Simulation summary

Hf4GaO8 (#216), -1.5% isotropic strain within the (001) plane; BLYP; computed electronic band gap 0.00 eV
Co4PtNi (#187); DFT-PBEsol; cell volume per atom 11.4 A^3/atom
C4H12Br4FeP (#216), external pressure of 1.5 GPa; rVV10; magnetization M 0.23 μB per atom
SnGeCSi5 (P222), +3% uniaxial strain along [001]; DFT-PBEsol; density of states within about 0.2 eV of the Fermi energy 0.204 states/eV per atom; strain energy per atom 5.378 meV/atom; uniaxial stress (tension positive) 2.893 GPa
Ir4CoAl5 (#123); DFT-PBEsol; magnetization M 0.02 μB per atom
KLiSeO4 (#44), F-43m ordering; TASK; computed electronic band gap 6.43 eV
La2FeIn (P4/mmm); DFT-PBEsol; ΔH_f -0.07 eV/atom
thiourea (CH4N2S) phase VI (#62); DD-r2SCANH; computed electronic band gap 6.03 eV